{"formula": "SrAl2SnO6", "sg": "Imm2", "xc": "MACE-MPA-0 (machine-learned potential)", "remark": "without LO-TO splitting", "highest Γ-point phonon frequency [cm⁻¹]": 751}
{"formula": "NaCrO2", "sg": "C2/m", "xc": "r2SCAN", "θD from elastic constants [K]": 695.8}
{"formula": "GaBP2", "sg": "P3m1", "xc": "PBEsol", "calculated band gap [eV]": 0.24}
{"formula": "NbWS4", "sg": "P-3m1", "case": "-0.75% biaxial strain in the (0001) plane", "xc": "PBE+D3(BJ)", "remark": "doubtful", "density of states within about 0.4 eV of the Fermi energy [states/eV per atom]": 0.349}